First-principles data

With scalar-relativistic r2SCAN, we obtain for the isolated neutral O–Rh diatomic system (lowest electronic state found, head-on collision, by centre-of-mass energy) (remark: not checked against measurements) a r_min at 1000 eV of 0.4463 angstrom and a r_min at 3000 eV of 0.2909 angstrom.

Calculations on the isolated neutral K–Tl diatomic system (lowest electronic state found, head-on collision, by centre-of-mass energy) with scalar-relativistic PBE0 (remark: not checked against measurements) yield a r_min at 300 eV of 0.879 angstrom, a r_min at 1000 eV of 0.637 angstrom and a r_min at 3000 eV of 0.4465 angstrom.

Calculations on a pair of neutral Kr atoms in vacuum (lowest electronic state found, head-on collision, by centre-of-mass energy) with scalar-relativistic PBE0 (remark: the same calculation in r2SCAN missed its lab check on noble gases' repulsion below 80 eV) yield a r_min at 1 eV of 2.671 angstrom, a r_min at 3 eV of 2.334 angstrom, a r_min at 10 eV of 1.941 angstrom, a r_min at 30 eV of 1.562 angstrom, a r_min at 100 eV of 1.171 angstrom and a r_min at 300 eV of 0.875 angstrom.

Calculations on the isolated neutral Xe–Re diatomic system (lowest electronic state found, head-on collision, by centre-of-mass energy) with scalar-relativistic ωB97M-V (remark: not checked against measurements; lacks spin-orbit coupling, which matters here) yield a r_min at 1 eV of 2.665 angstrom, a r_min at 3 eV of 2.264 angstrom, a r_min at 10 eV of 1.897 angstrom, a r_min at 30 eV of 1.600 angstrom and a r_min at 100 eV of 1.291 angstrom.

Calculations on the isolated neutral Ni–Ge diatomic system (lowest electronic state found, head-on collision, by centre-of-mass energy) with scalar-relativistic MP2 (remark: not checked against measurements) yield a r_min at 300 eV of 0.779 angstrom.

With scalar-relativistic ωB97M-V, we obtain for the isolated neutral F–In diatomic system (lowest electronic state found, head-on collision, by centre-of-mass energy) (remark: not checked against measurements) a r_min at 1000 eV of 0.4801 angstrom and a r_min at 3000 eV of 0.3127 angstrom.

With scalar-relativistic MP2, we obtain for the isolated neutral H–Sr diatomic system (lowest electronic state found, head-on collision, by centre-of-mass energy) (remark: not checked against measurements; less sure, as one determinant describes the pair poorly) a r_min at 30 eV of 0.776 angstrom.

With scalar-relativistic PBE0, we obtain for the isolated neutral Mn–Ga diatomic system (lowest electronic state found, head-on collision, by centre-of-mass energy) (remark: not checked against measurements) a r_min at 1000 eV of 0.532 angstrom and a r_min at 3000 eV of 0.3776 angstrom.

Calculations on the isolated neutral Co–Sn diatomic system (lowest electronic state found, head-on collision, by centre-of-mass energy) with scalar-relativistic Hartree-Fock (remark: not checked against measurements) yield a r_min at 1 eV of 2.146 angstrom, a r_min at 3 eV of 1.965 angstrom, a r_min at 10 eV of 1.685 angstrom, a r_min at 30 eV of 1.400 angstrom, a r_min at 100 eV of 1.113 angstrom and a r_min at 300 eV of 0.859 angstrom.

With scalar-relativistic r2SCAN, we obtain for the isolated neutral C–Co diatomic system (lowest electronic state found, head-on collision, by centre-of-mass energy) (remark: not checked against measurements) a r_min at 1000 eV of 0.338 angstrom and a r_min at 3000 eV of 0.2097 angstrom.

With scalar-relativistic CCSD(T), we obtain for an isolated pair of neutral S and Zr atoms (lowest electronic state found, head-on collision, by centre-of-mass energy) (remark: not checked against measurements) a r_min at 3000 eV of 0.3607 angstrom.

With scalar-relativistic LDA, we obtain for the isolated neutral Hf–Pb diatomic system (lowest electronic state found, head-on collision, by centre-of-mass energy) (remark: not checked against measurements; lacks spin-orbit coupling, which matters here) a r_min at 1 eV of 2.032 angstrom, a r_min at 3 eV of 1.952 angstrom, a r_min at 10 eV of 1.784 angstrom, a r_min at 30 eV of 1.561 angstrom and a r_min at 100 eV of 1.278 angstrom.

Calculations on the isolated neutral Co–Zr diatomic system (lowest electronic state found, head-on collision, by centre-of-mass energy) with scalar-relativistic MP2 (remark: not checked against measurements) yield a r_min at 300 eV of 0.794 angstrom, a r_min at 1000 eV of 0.595 angstrom and a r_min at 3000 eV of 0.4144 angstrom.

Calculations on an isolated pair of neutral Al and Br atoms (lowest electronic state found, head-on collision, by centre-of-mass energy) with scalar-relativistic MP2 (remark: not checked against measurements) yield a r_min at 1000 eV of 0.4889 angstrom and a r_min at 3000 eV of 0.3205 angstrom.

With scalar-relativistic ωB97M-V, we obtain for an isolated pair of neutral Li and Ru atoms (lowest electronic state found, head-on collision, by centre-of-mass energy) (remark: not checked against measurements) a r_min at 1 eV of 1.595 angstrom, a r_min at 3 eV of 1.407 angstrom, a r_min at 10 eV of 1.157 angstrom, a r_min at 30 eV of 0.942 angstrom, a r_min at 100 eV of 0.700 angstrom and a r_min at 300 eV of 0.4982 angstrom.

With scalar-relativistic r2SCAN, we obtain for the isolated neutral Kr–Ag diatomic system (lowest electronic state found, head-on collision, by centre-of-mass energy) (remark: not checked against measurements) a r_min at 1 eV of 2.272 angstrom, a r_min at 3 eV of 2.000 angstrom, a r_min at 10 eV of 1.705 angstrom, a r_min at 30 eV of 1.436 angstrom, a r_min at 100 eV of 1.148 angstrom and a r_min at 300 eV of 0.910 angstrom.

With scalar-relativistic Hartree-Fock, we obtain for the isolated neutral Ru–Lu diatomic system (lowest electronic state found, head-on collision, by centre-of-mass energy) (remark: not checked against measurements) a r_min at 3000 eV of 0.522 angstrom.

Calculations on the isolated neutral Sr–Ru diatomic system (lowest electronic state found, head-on collision, by centre-of-mass energy) with scalar-relativistic CCSD(T) (remark: not checked against measurements) yield a r_min at 1000 eV of 0.660 angstrom and a r_min at 3000 eV of 0.4696 angstrom.

Calculations on the isolated neutral Ne–Hg diatomic system (lowest electronic state found, head-on collision, by centre-of-mass energy) with scalar-relativistic LDA (remark: not checked against measurements) yield a r_min at 1000 eV of 0.533 angstrom and a r_min at 3000 eV of 0.3636 angstrom.

Calculations on the isolated neutral Na–Nb diatomic system (lowest electronic state found, head-on collision, by centre-of-mass energy) with scalar-relativistic Hartree-Fock (remark: not checked against measurements) yield a r_min at 1000 eV of 0.4875 angstrom and a r_min at 3000 eV of 0.318 angstrom.

With scalar-relativistic MP2, we obtain for the isolated neutral Na–Kr diatomic system (lowest electronic state found, head-on collision, by centre-of-mass energy) (remark: not checked against measurements) a r_min at 1 eV of 2.260 angstrom, a r_min at 3 eV of 1.938 angstrom, a r_min at 10 eV of 1.601 angstrom, a r_min at 30 eV of 1.279 angstrom, a r_min at 100 eV of 0.929 angstrom and a r_min at 300 eV of 0.693 angstrom.

Calculations on the isolated neutral Li–Al diatomic system (lowest electronic state found, head-on collision, by centre-of-mass energy) with scalar-relativistic Hartree-Fock (remark: not checked against measurements) yield a r_min at 1000 eV of 0.1971 angstrom and a r_min at 3000 eV of 0.1028 angstrom.

Calculations on the isolated neutral Y–Ta diatomic system (lowest electronic state found, head-on collision, by centre-of-mass energy) with scalar-relativistic Hartree-Fock (remark: not checked against measurements; lacks spin-orbit coupling, which matters here) yield a r_min at 3 eV of 2.025 angstrom, a r_min at 10 eV of 1.728 angstrom, a r_min at 30 eV of 1.473 angstrom and a r_min at 100 eV of 1.187 angstrom.

With scalar-relativistic PBE0, we obtain for an isolated pair of neutral He and Kr atoms (lowest electronic state found, head-on collision, by centre-of-mass energy) (remark: the same calculation in r2SCAN missed its lab check on noble gases' repulsion below 80 eV) a r_min at 1 eV of 1.986 angstrom, a r_min at 3 eV of 1.671 angstrom, a r_min at 10 eV of 1.302 angstrom, a r_min at 30 eV of 0.945 angstrom, a r_min at 100 eV of 0.631 angstrom and a r_min at 300 eV of 0.420 angstrom.

With scalar-relativistic PBE0, we obtain for the isolated neutral He–Br diatomic system (lowest electronic state found, head-on collision, by centre-of-mass energy) (remark: not checked against measurements) a r_min at 1000 eV of 0.237 angstrom and a r_min at 3000 eV of 0.1356 angstrom.

With scalar-relativistic Hartree-Fock, we obtain for the isolated neutral Al–Ca diatomic system (lowest electronic state found, head-on collision, by centre-of-mass energy) (remark: not checked against measurements) a r_min at 1 eV of 2.379 angstrom, a r_min at 3 eV of 2.053 angstrom, a r_min at 10 eV of 1.625 angstrom, a r_min at 30 eV of 1.273 angstrom, a r_min at 100 eV of 0.949 angstrom and a r_min at 300 eV of 0.650 angstrom.

Calculations on the isolated neutral Zn–In diatomic system (lowest electronic state found, head-on collision, by centre-of-mass energy) with scalar-relativistic r2SCAN (remark: not checked against measurements) yield a r_min at 1000 eV of 0.627 angstrom and a r_min at 3000 eV of 0.4535 angstrom.

Calculations on the isolated neutral Ca–Nb diatomic system (lowest electronic state found, head-on collision, by centre-of-mass energy) with scalar-relativistic r2SCAN (remark: not checked against measurements) yield a r_min at 1000 eV of 0.567 angstrom and a r_min at 3000 eV of 0.3884 angstrom.

With scalar-relativistic MP2, we obtain for the isolated neutral Si–Os diatomic system (lowest electronic state found, head-on collision, by centre-of-mass energy) (remark: not checked against measurements; lacks spin-orbit coupling, which matters here) a r_min at 1 eV of 1.641 angstrom, a r_min at 3 eV of 1.588 angstrom, a r_min at 10 eV of 1.464 angstrom, a r_min at 30 eV of 1.278 angstrom, a r_min at 100 eV of 1.030 angstrom and a r_min at 300 eV of 0.801 angstrom.

Calculations on a pair of neutral Re atoms in vacuum (lowest electronic state found, head-on collision, by centre-of-mass energy) with scalar-relativistic CCSD(T) (remark: not checked against measurements; lacks spin-orbit coupling, which matters here; less sure, as one determinant describes the pair poorly) yield a r_min at 100 eV of 1.201 angstrom.

With scalar-relativistic LDA, we obtain for an isolated pair of neutral Nb and Hf atoms (lowest electronic state found, head-on collision, by centre-of-mass energy) (remark: not checked against measurements) a r_min at 300 eV of 0.928 angstrom, a r_min at 1000 eV of 0.698 angstrom and a r_min at 3000 eV of 0.516 angstrom.

With scalar-relativistic LDA, we obtain for the isolated neutral Br–Pb diatomic system (lowest electronic state found, head-on collision, by centre-of-mass energy) (remark: not checked against measurements) a r_min at 300 eV of 0.961 angstrom, a r_min at 1000 eV of 0.713 angstrom and a r_min at 3000 eV of 0.519 angstrom.